DFT results

Formula	Space group	System	Method	Atomic volume [A^3/atom]
intermetallic Zr3Cu2	I4/mmm	under 4 GPa pressure	r²SCAN	17.9